RbBiF$_6$ (space group R-3, No. 148) was studied in r²SCAN, where its magnetic moment equals 0.00 μB per atom.
The (331) surface of LiYPd2 (space group Fm-3m) was studied in r²SCAN, where its work function equals 3.47 eV.
Within r²SCAN, CaMgPd$_6$ (space group P4/mmm, No. 123) is found to have a volume of 16.1 Å³ per atom.
Within our DFT code (PBEsol), GaN: GaN with 1 O and 3 H added, and 1 Ga and 1 N removed, in charge state +1, structure 2429c8 is found to have an energy from the start of 0.64 eV.
Within r²SCAN+rVV10, Ca(H$_2$PO$_2$)$_2$ (space group C2/c, No. 15) is found to have a volume of 12.2 Å³ per atom.
Ta$_9$O$_{21}$(AsO$_4$) (space group I-4, No. 82) was studied in r²SCAN, where its magnetic moment equals 0.00 μB per atom.
Within PBE, the (001) surface of YTiSi (space group P4/nmm) is found to have a surface energy of 0.78 J/m².
Ce$_2$CoGe (space group Amm2, No. 38) was studied in r²SCAN, where its magnetic moment equals 0.00 μB per atom.
LaNiC2 (space group Amm2) was studied in r²SCAN, where its volume equals 13.9 Å³ per atom.
RbAlP$_2$O$_6$Cl$_2$ (space group P-3m1, No. 164) was studied in r²SCAN, where its density equals 2.60 g/cm³, its energy above competing phases equals 71 meV/atom and its cohesive energy equals 4.93 eV/atom.
Within r²SCAN, a neutral Ca vacancy in CaB2O4 (space group Pbcn) is found to have a change of the net moment by a vacancy of 2 μB.
Within r²SCAN, the HfV$_2$ (001) surface (space group I4$_1$/amd, No. 141) is found to have a surface energy of 2.09 J/m².
Ca$_3$AsCl$_3$ (space group Pm-3m, No. 221) was studied in r²SCAN+rVV10, where its volume equals 26.7 Å³ per atom.
MgHgP$_2$O$_7$ (space group C2, No. 5) was studied in r²SCAN, where its volume equals 11.7 Å³ per atom.
Within PET-MAD (on structures that it relaxed, not DFT), the (10-14) surface of YThP2 (space group R-3m) is found to have a barrier to splitting gaseous H2 by a learned potential, which relaxed the structures of 0.82 eV.
Within r²SCAN+rVV10, GaAlWO$_6$ (space group P4$_2$nm, No. 102) is found to have a density of 7.01 g/cm³, an energy above competing phases of 13 meV/atom and a cohesive energy of 6.14 eV/atom.
InTeI (space group P2$_1$/c, No. 14) was studied in TASK, where its calculated excess of the least direct gap over the band gap in TASK equals 0.00 eV.
Cl–Si(O)–Si–Br dimers at +0.72% strain was studied in VASP (PBE, initial state), where its Si 2p shift of the right atom equals 0.45 eV.
NbOCl$_2$F (space group Cmc2$_1$, No. 36) was studied in r²SCAN+rVV10, where its magnetic moment equals 0.00 μB per atom.
Within r²SCAN, EuGaGeH (space group P3m1, No. 156) is found to have a volume of 18.0 Å³ per atom.
Within r²SCAN+rVV10, Cs$_3$ZnCl$_5$ (space group I4/mcm, No. 140) is found to have a magnetic moment of 0.00 μB per atom.
Within r²SCAN+rVV10, Cs$_3$ScICl$_5$ (space group C2/c, No. 15) is found to have a density of 3.56 g/cm³, an energy above competing phases of 28 meV/atom and a cohesive energy of 3.79 eV/atom.
ZrBrCl (space group P-3m1, No. 164) was studied in r²SCAN+D4, where its exfoliation energy equals 11.6 meV/Å².
Te$_3$I (space group R-3m, No. 166) was studied in rev-vdW-DF2, where its density equals 6.16 g/cm³, its energy above competing phases equals 87 meV/atom and its states at Fermi level equals 0.72 per eV per atom.
the Li$_2$PtAl (110) surface (space group F-43m, No. 216) was studied in r²SCAN+rVV10, where its surface energy equals 1.27 J/m².
Within r²SCAN, Ba2Y2Pd3Au (space group Pmm2) is found to have a volume of 27.5 Å³ per atom.
Within RPBE, the L21 Rh$_2$CuSn (110) surface is found to have an adsorption energy of C by RPBE of 1.82 eV.
Within our DFT code (PBEsol), Ru: the Ru(0001) surface with 1 C, 2 N and 2 H added, structure ae49a4 is found to have an energy from the start of -3.88 eV.
Within r²SCAN, ZrSi2 (space group Cmcm) is found to have a formation energy of -0.66 eV per atom. In the lab, it shows a formation enthalpy of -159 kJ/mol (C49, 298 K).
Ba2MgB6O12 (space group R-3) was studied in r²SCAN+U, scaled to measurement, where its energy of Mn²⁺'s emission from r2SCAN+U equals 1.97 eV.
dimethyltin diethylamide dimethylamide at a temperature of 200 °C was studied in B3LYP-D3(BJ), where its saddle energy on oxide equals -0.63 eV and its reaction energy on oxide equals -0.73 eV.
the BaAl$_4$ (110) surface (space group I4/mmm, No. 139) was studied in PBE, where its surface energy equals 0.86 J/m².